{"formula": "W", "sg": "Im-3m", "case": "(320) surface, unreconstructed, vicinal to (110)", "xc": "LDA on rescaled PBEsol geometries", "remark": "not checked against measurements", "workfunction [eV]": 4.8, "experiment": "work function 4.4 eV ((320) face)"}
{"formula": "otherwise H-passivated Si(001)-2×1 surface", "case": "reaction C2H4(g) → C2H4* (addition to dangling bonds; one C atom bonds to each site) at the two atoms of one dimer (bare Ge and bare Ge), 2.36 nm² cell", "xc": "rev-vdW-DF2//r2SCAN+rVV10", "remark": "not checked against measurements", "ΔE_ads before reaction (negative if bound) [eV]": -0.61, "reaction energy ΔE, separated reactants → product [eV]": -1.27}
{"formula": "reaction Rh(cyclo[CH2CH2CHCHCH2CHCHCH])(Cp)* → Rh(Cp)* + cyclo[CH2CH2CHCHCH2CHCHCH]* on Rh(111)", "xc": "harmonic transition-state theory on r2SCAN+rVV10//rev-vdW-DF2", "remark": "the same calculation in rev-vdW-DF2 missed its lab check on barriers; close to its periodic image, so may depend on the cell's size; DFT didn't follow the whole path; the saddle is mainly another motion than the bond's breaking; the slab's lower magnetic state isn't used", "base-10 logarithm of the per-site reverse rate constant in s⁻¹ at 300 °C and unit coverages": 1.1}
{"formula": "ZnSe", "sg": "F-43m", "case": "shear displacement of 1/2[1-10] across the (111) slip plane, in the shuffle set, with 2×10²⁰ free electrons per cm³", "xc": "r2SCAN", "remark": "not checked against measurements", "unstable stacking fault energy γ_usf with in-plane relaxation also allowed [mJ/m²]": 739, "fractional slip displacement at the energy maximum, with lateral as well as normal relaxation": 0.5}
{"formula": "ZrSi", "sg": "Cmcm", "case": "stoichiometric crystal", "xc": "RPBE + transition-state theory with r2SCAN vibrations", "remark": "the same calculation in r2SCAN missed its lab check on diffusion in compounds; a lower path may exist", "E_a(Si, ∥ c, 300 °C) for net transport, non-tracer [eV]": 2.81, "log10 D_Si (cm²/s) at 100 °C, ∥ c, net transport, not tracer": -39.9, "log10 D_Si (cm²/s) at 300 °C, ∥ c, net transport, not tracer": -26.6, "log10 D_Si (cm²/s) at 400 °C, ∥ c, net transport, not tracer": -22.9}
{"formula": "gaseous Fe(OH)(Me-amd)⁻", "case": "quartet, rearranged, anion of: (N,N'-dimethylacetamidinato)(hydroxo)iron", "xc": "ωB97X-D3(BJ)", "Fe–O interatomic distance [Å]": 1.857, "minimum Fe-N distance [Å]": 1.979}
{"formula": "GaAs", "case": "As vacancy defect, net spin 0 μB at charge +3 and 1 μB at charge +2", "xc": "DD-r2SCAN", "remark": "one charge is never the lowest (negative U); other motions may carry the capture; such barriers missed their lab check, and real ones can be far lower", "Marcus-theory energy barrier to electron capture, initial charge +3 [eV]": 0.40}
{"formula": "splitting of surface-bound SiH2Cl2 into surface-bound SiHCl2 and H on the Co/Si-terminated (100) face of CoSi already carrying 20.5 adsorbed cobalt atoms per square nanometer", "case": "1.17 nm² cell", "xc": "optB88-vdW//rev-vdW-DF2", "remark": "the same calculation in rev-vdW-DF2 missed its lab check on clean surfaces' barriers; it may split as it lands; the saddle is mainly another motion than the bond's breaking; further bonds break past the saddle", "forward barrier E_a,fwd, referenced to the adsorbed reactant [eV]": 0.07}
{"formula": "the gas-phase ion-pair formation e⁻ + Ta(NtBu)H2 → Ta(NtBu)H⁺ + H⁻ + e⁻", "xc": "ωB97M-V//ωB97X-D3(BJ)", "remark": "not checked against measurements", "thermodynamic threshold (T = 0 K) [eV]": 9.17}
{"formula": "NiSi", "sg": "Pnma", "case": "Zr on Ni's site", "xc": "r2SCAN", "defect relaxation volume (192-site supercell) [Å3]": 16.0, "d_min(defect–Si) [Å]": 2.51, "off-center displacement of the Zr defect atom [Å]": 0.32, "Q_Bader(Zr), defect atom [e]": 1.34}
{"formula": "Mg segregant at the Al-terminated Mo(110)/α-Al2O3(0001) coincidence interface", "case": "one solute atom per 0.77 nm², matched at 11:4 surface cells, rotated by 7.1°, Al2O3 strained by 2.4% and -3.9%", "xc": "RPBE", "remark": "not checked against measurements; an idealized interface, with no sites tried inside the Al2O3; the cell's two interfaces act on each other across the thin layer", "impurity segregation energy from substitutional solution in bulk molybdenum, energetically most favourable site (negative if bound) [eV]": -2.13}
{"formula": "a-WO3 with 4.1 OH/nm² (W native oxide model)", "case": "reaction O-H* + Hf(NMe2)4 → O-Hf(NMe2)3* + HNMe2 (Hf(NMe2)4 = tetrakis(dimethylamido)hafnium) at a full inhibitor layer of (dimethylamino)trimethylsilane (bound by SiMe3(NMe2) + H* → SiC3H9* + C2H7N; 2.7 per nm²), less one molecule per cell,, 1.46 nm² cell", "xc": "optB88-vdW//r2SCAN+rVV10", "remark": "not checked against measurements; may be too low, as electrons probably enter the slab's coarsely sampled conduction band; one patch of a glass that a learned potential made; the top may be a constrained point on the way into the layer", "apparent barrier (transition state vs. separated reactants) [eV]": 0.20, "TS energy on the inhibited surface relative to that on the uninhibited surface, each at its best site [eV]": 1.66}
{"formula": "low-density non-crystalline InGaZnO4 (mass density 5.53 g/cm³)", "case": "Zn atom (neighbours O at 1.89, 1.95, 2.07 and 2.30 Å; H at 1.79 Å; nearest metal Ga at 2.79 Å; 1.79 Å from the defect) at interstitial H (charge 0; as H on metal; nearest metals Zn at 1.8 Å, In at 2.4 Å, Zn at 2.5 Å, In at 2.9 Å and Ga at 3.2 Å)", "xc": "LAK on r2SCAN geometries", "remark": "a learned potential made the glass; this form is never the stable one in HSE06", "s-projected atomic spin population (PAW sphere) [electrons]": -0.017, "l = 1 projected spin population in the atom's PAW augmentation sphere [electrons]": 0.006, "local d spin magnetization in the PAW sphere [electrons]": 0.066}
{"formula": "Ti-site-substituted CaTiO3 in the perovskite structure (3 Sn per 8 f.u.)", "case": "one quasi-random cell, stress-free", "xc": "r2SCAN+rVV10", "remark": "not checked against measurements", "total energy relative to the perovskite end members (0.625 CaTiO3 + 0.375 CaSnO3) [meV per formula unit]": 38.9}
{"formula": "nitrogen–tungsten neutral-atom pair in isolation", "case": "lowest electronic state found, classical scattering by the repulsive part of the potential, by centre-of-mass energy", "xc": "scalar-relativistic MP2", "remark": "not checked against measurements; less sure, as one determinant describes the pair poorly", "momentum transfer cross-section σ_mt at a collision energy of 300 eV [Å²]": 1.65, "momentum transfer cross-section σ_mt at a collision energy of 1000 eV [Å²]": 0.854, "momentum transfer cross-section σ_mt at a collision energy of 3000 eV [Å²]": 0.409}
{"formula": "α-cristobalite SiO2(101) with 4.9 single silanols per nm²", "case": "O atom (in CH2O; bonded to C, and to Si of the surface) of reacted HCHO (turned into CH3O2 (with OH from the slab, on Si)), coverage 0.61 per nm²", "xc": "PBEsol ΔSCF on r2SCAN+rVV10 geometries", "remark": "its lab check passed, but had no case like this; other products may be lower", "E_B(O 1s) (adsorbate-free surface E_vac = 0, calibrated to one experimental line) [eV]": 538.13, "O 1s chemical shift referenced to the substrate's own O 1s line [eV]": 0.19}